{"formula": "adsorbed SiOH on Ru(10-11)", "xc": "r2SCAN+rVV10//rev-vdW-DF2", "remark": "the same calculation in rev-vdW-DF2 missed its lab check", "formation energy E_f with respect to gaseous H2O, SiH4 and H2 [eV]": -3.52}